First-principles data

When the reaction Ni* + CNCH3(g) → Ni(CNCH3)* at a top Ni atom (originally bonded to 5 Cl) on NiCl2 surface with (10-14) orientation (1.44 nm² slab cell) is calculated with HSE06-D3(BJ)//r2SCAN+rVV10 (remark: not checked against measurements), the reaction energy of the ligand's uptake is -1.04 eV. When Si3Ge:As (P-4m2, [As] = 7.5×10²⁰ cm⁻³, 6.25% of Ge sites) (chemically ordered alloy, periodic neutral impurities, r2SCAN lattice of the undoped host, spin-orbit coupling neglected) is calculated with r²SCAN (remark: the same calculation in HSE06 missed its lab check; the sampled k-points may miss some valleys), the optical effective mass m*_opt of the dopant-free host with as many extra electrons and a uniform neutralizing background is 0.444 mₑ and the bare plasma energy of the jellium-doped host at the same electron density is 1.53 eV. When a (100) slab in vacuum with 6 cation layers cleaved from bulk θ-Al2O3 (space group C2/m) (indexed on a 11.8 × 2.9 × 5.6 Å cell, 2×1 cell, with 2 × (O replaced by 2 F) on each face per 33 Å² cell) is calculated with r2SCAN+rVV10 (remark: not checked against measurements), the Δd_1,2/d_bulk (cation layers counted from the surface, average of both surfaces) is 0.9 %, the Δd_2,3/d_bulk (cation layers counted from the surface, average of both surfaces) is -0.2 % and the Δd_3,4/d_bulk (cation layers counted from the surface, average of both surfaces) is 0.0 %. When the reaction N(surface) + 3/2 F2(g) → 3 F(surface) + 1/2 N2(g) on AlN(10-10), with one F on each top Al and one H on each top N, after replacing 4.3 N per nm² by 3 F each (0.93 nm² slab cell) is calculated with HSE06//r2SCAN+rVV10 (remark: not checked against measurements; a rebuilt layer, which a real surface needn't reach), the mean differential reaction energy over the range from zero to this coverage is -10.16 eV. When gaseous Ni(EtCp)2⁻ (doublet, rearranged, anion of: bis(ethylcyclopentadienyl)nickel) is calculated with ωB97X-D3(BJ), the Hirshfeld charge on Ni is 0.14 e and the Hirshfeld spin population on the Ni atom is 0.89. When gaseous Sr(nacnac)2 (nacnac: N,N'-dimethyl-2,4-pentanediiminato) is calculated with PBE0-D3(BJ), the Sr-L bond length (L bound through N) is 2.478 Å, the IAO atomic charge at the Sr center is 1.82 e and the net atomic charge of the central strontium atom by Bader partitioning is 1.62 e. We ran rev-vdW-DF2//r2SCAN+rVV10 on the reaction N-H* + Hf(NMe2)4 → N-Hf(NMe2)3* + HNMe2 (first ligand exchange) on β-Si3N4 (10-10) surface with NH2 and NH densities of 4.5 and 4.5 nm⁻², respectively (in-plane supercell area 1.32 nm²) (remark: not checked against measurements) and found that its energy of adsorption before reaction, with negative values for bound states is -0.85 eV, its energy of the separated products relative to the separated reactants is -0.58 eV, its overall reaction energy at the best site found, separated reactants to separated products is -0.85 eV, its ΔE_rxn from the separated reactants to the adsorbed products, prior to desorption is -1.31 eV and its desorption energy of the volatile product is 0.73 eV. When the reaction [C5H13O2Si]* + Ru(chd)(CO)3 → [C5H13O2Si]Ru(chd)(CO)2* + CO (Ru(chd)(CO)3 = tricarbonyl(1,3-cyclohexadiene)ruthenium) at a full inhibitor layer of trimethoxy(propyl)silane (bound by Si(nPr)(OMe)3 + H* → SiC5H13O2* + CH4O; 2.8 per nm²) on amorphous SiO2 with 4.1×10¹⁴ OH/cm² (in-plane cell area 1.45 nm²) is calculated with optB88-vdW//r2SCAN+rVV10 (remark: not checked against measurements; an unconfirmed saddle; one patch of a glass that a learned potential made; the slab has a lower form), the ΔE_TS (vs. separated reactants) is 1.16 eV and the reaction barrier from the adsorbed state is 1.94 eV. We ran r2SCAN+rVV10 on InCp adsorbed on amorphous InGaZnO4 with 6.9 OH per nm² (non-dissociative adsorption, θ = 0.86 nm⁻²) (remark: not checked against measurements; partly dissociated, with a bond stretched by over 18%; one small patch, and a learned potential made the glass; the surface is metastable, as it has a lower form) and found that its electronic adsorption energy ΔE_ads, exothermic negative is -1.03 eV. When As on Ga's site next to N on As's site in zinc-blende GaAs (F-43m) (charge 0, atom: N with 3 Ga at 1.92 to 1.93 Å, part of the defect) is calculated with r²SCAN, the net Bader charge on N in the ground state is -1.34 e. We ran r²SCAN on an O atom (bonded to 4 In; 2.83 Å from the defect) (the higher in shift of 2 such) at an O vacancy holding one H (charge +1; as H on metal; the missing O was bonded to 4 In; nearest metals In at 1.9 Å, In at 2.2 Å, In at 2.3 Å, In at 2.5 Å and In at 3.7 Å) in amorphous In2O3 (a-In2O3) (remark: not checked against measurements; a learned potential made the glass; without the cell's charged background, about 0.2 eV higher per unit of positive charge; with the core hole its sign may differ) and found that its O 1s binding energy shift without final-state effects, relative to the O average in the defect-free film is 0.30 eV and its O 1s binding energy shift in the initial-state approximation, relative to the same atom without the defect is 0.09 eV. We ran HSE on a substitutional fluorine impurity (F_O) in an amorphous oxide of Ga and Zn in the atomic ratio 1:2 (on O site, pre-defect bond distances to Ga/Zn/Zn = 1.82/1.92/1.99 Å, E_C − E_F = 0, w.r.t. ½F2 and ½O2) (remark: a learned potential made the glass; not checked against measurements; one site in one model; includes a lasting rearrangement of the glass) and found that its E^f (q = -1) is 0.66 eV. When rhodium (Fm-3m) (uniaxial tension along [100] superimposed on a constant hydrostatic pressure of 4 GPa, other stress components relaxed, stress and strain relative to the hydrostatic state) is calculated with r²SCAN (remark: run without spin, though a magnetic state lies lower at the highest stress), the enthalpy per atom at 1% tensile strain relative to zero strain is 1.4 meV atom⁻¹, the enthalpy per atom at 2.5% tensile strain relative to zero strain is 8.8 meV atom⁻¹, the enthalpy per atom at 5% tensile strain relative to zero strain is 34.0 meV atom⁻¹, the enthalpy per atom at 7.5% tensile strain relative to zero strain is 73.4 meV atom⁻¹ and the enthalpy per atom at 10% tensile strain relative to zero strain is 124.7 meV atom⁻¹. When SiH3 adsorbed on Mo(110) precovered with 2.9 (CH3)3CN per nm² (1.75 nm² cell) is calculated with rev-vdW-DF2 (remark: an adsorbed state may be short-lived), the net Bader charge of the adsorbate is -0.64 e, the adsorbate-induced work function change is 0.02 eV and the highest unscaled harmonic adsorbate frequency ω_max is 2074 1/cm. When C in an interstitial position complexed with substitutional Ga in silicon (M_tot = 1 μ_B at q = 0, M_tot = 0 μ_B at q = -1, metastable state at q = -1) is calculated with DD-r2SCAN, the ΔQ in the one-dimensional configuration coordinate diagram (0/-1) is 0.74 amu^½ Å and the largest atomic displacement between the 0 and -1 charge states is 0.04 Å. We ran r2SCAN+rVV10 on a Pca2_1 Hf0.5Zr0.5O2 (110) slab in vacuum (8 cation layers) (P ∥ c, alternating Hf/Zr planes, 3 HF(ads)/37 Å² on each face) (remark: not checked against measurements) and found that its mean F–cation distance for F atoms bonded to 1 cation at the surface is 1.97 Å, its average Bader charge of surface F bonded to 1 cation is -0.73 e, its average bond length d_avg of surface F coordinated to 2 metal atoms is 2.17 Å, its mean net Bader charge of surface F coordinated to 2 metal atoms is -0.78 e, its average bond length d_avg of surface O coordinated to 3 metal atoms is 2.09 Å and its mean net Bader charge of surface O coordinated to 3 metal atoms is -1.31 e. We ran HSE06 + one-dimensional multiphonon theory on interstitial C in 4H-SiC (P63mc) (net spin 2 μB at charge 0 and 1 μB at charge -1, in a metastable form at charge 0) (remark: such values missed their lab check badly, and real capture can be far faster) and found that its direct NMP electron capture cross section, 300 K, charge state 0 is 9.9e-15 cm², its direct NMP electron capture cross section, 150 K, charge state 0 is 1.6e-14 cm², its direct NMP electron capture cross section, 450 K, charge state 0 is 7.3e-15 cm², its electron trapping coefficient at 300 K via direct multiphonon emission, trap charge state 0 prior to capture is 2e-07 cm³/s and its E_a of the electron capture cross section around 300 K, defect initially in charge state 0 is -0.02 eV. When gaseous SiHMe3⁺ (doublet, cation of: trimethylsilane) is calculated with ωB97X-D3(BJ), the centre-to-ligand Si–H distance is 1.478 Å, the min. Si-C distance (centre to ligand) is 1.833 Å, the longest Si–C distance from the central atom to a ligand is 2.235 Å, the C-Si-C bond angle (min.) is 101 °, the largest C–Si–C bond angle is 120 ° and the min ∠C-Si-H is 95 °. We ran a mean-field microkinetic model on r2SCAN+rVV10//rev-vdW-DF2 (worse than guessing on published processes) on an ABC-type thermal ALD process (A = RhCl3, B = SiH4, C = H2) for RhSi on Si-terminated RhSi(011) in the MnP structure (lattice constants b < a < c) (doses: 10 Pa for 2 s then 100 Pa for 10 s then 100 Pa for 10 s, with 5 s purges) (remark: this model missed its lab check; growth from the precursor alone may be false; some by-products' volatility is assumed; saturation is unsure, as dense layers rebuild the surface; a dose's limit may be the assumed depth at some temperatures) and found that its minimum temperature of the ALD window, scanned from 50 to 400 °C is 150 °C and its ALD window upper limit (scan range 50–400 °C) is 250 °C. When the reaction Ge2H6(g) → GeH3* + GeH3* (dissociative adsorption; GeH3 goes to the Sn atom and GeH3 to the Ge atom) at the two atoms of one dimer (bare Ge and bare Sn) on hydrogen-passivated (2×1) reconstruction of the germanium (001) surface, outside the reaction site (in-plane supercell area 2.56 nm²) is calculated with transition-state theory on rev-vdW-DF2//r2SCAN+rVV10 (remark: r2SCAN+rVV10 missed its lab check on barriers; a lower path may exist), the log10 r (r in s⁻¹ per free site), from the gas phase at 1 Torr and 300 °C is -4.2, the log10 r (r in s⁻¹ per free site), from the gas phase at 1 Torr and 400 °C is -3.3, the log10 r (r in s⁻¹ per free site), from the gas phase at 1 Torr and 500 °C is -2.6, the log10 of the surface reaction rate constant in s⁻¹, starting from the adsorbed state, at 300 °C is 3.1, the log10 of the surface reaction rate constant in s⁻¹, starting from the adsorbed state, at 400 °C is 4.6 and the log10 of the surface reaction rate constant in s⁻¹, starting from the adsorbed state, at 500 °C is 5.6. When the reaction O-H* + GaMe3 → O-GaMe2* + CH4 (first ligand exchange) on hydroxylated monoclinic HfO2(001), with 7.6 bridging OH per nm² (A_cell = 1.06 nm²) is calculated with r2SCAN+rVV10, the energy of the slab's highest occupied state with respect to vacuum prior to reaction is -7.11 eV, the vacuum-referenced LUMO level of the slab prior to the reaction is -2.31 eV and the change in the supercell dipole moment along the outward surface normal from the pre-reaction surface to the TS is 0.12 e Å. We ran transition-state theory on optB88-vdW//r2SCAN+rVV10 (no better than guessing on published processes) on the initial uptake of bis(ethylcyclopentadienyl)ruthenium after the inhibitor N,N-dimethylaniline (100 Pa; a layer with a one-molecule gap in each cell wherever it stays) on Ru(0001) (bare) versus SiOCH, represented by methylated amorphous SiO2 with 2.8 Si–CH3 and 1.4 OH per nm² (at 10 Pa precursor) (remark: r2SCAN+rVV10 missed its lab check on sticking probabilities; first steps on ideal surfaces, not a film's selectivity; one patch of a glass that a learned potential made; the slab may have a lower form; this approach missed its lab check on selectivity; uptake on Ru(0001) is rough; uptake on SiOCH may be too high) and found that its log10 of the relative uptake rate on Ru(0001) versus SiOCH at 250 °C is 14.7 and its log10 of the relative uptake rate on Ru(0001) versus SiOCH at 350 °C is 12.4. We ran r2SCAN+rVV10 on one Ne atom in SiBCN (amorphous, 8 at% H, model formula Si28B24N54C8H10) (in the ring of 7 Si, 2 B and 9 N atoms forming one cell's bottleneck, centered 1.73 Å from the closest atom of the undeformed glass, with a closest contact of 1.84 Å between Ne and H) (remark: the glass is a bond-switching model; the top is approximate, as no saddle converged) and found that its diffusion jump length λ is 4.7 Å, its maximum displacement of any glass atom between the initial and final states of the hop is 0.1 Å, its energy barrier for that single jump from its higher-energy side at coarser settings is 0.02 eV and its single-hop migration barrier from the deeper site (coarser settings) is 0.28 eV. We ran ωB97M-V/SMD//B3LYP-D4 on the first transition state in the aqueous cleavage of the Si-O bond of Si(OSiH3)2(OCH3)-OSiH3 (a cluster model of SiO2) by water (helped by H3PO4) (3 further explicit waters, etchant at 1 mol/L, associative path; at this point: Si-O forms) and found that its Si–O(leaving group) Wiberg bond index is 0.63, its central Si atomic charge (IAO) is 1.88 e, its q_IAO(leaving O) is -1.00 e and its bond order (Wiberg) of the nascent Si–O bond is 0.19.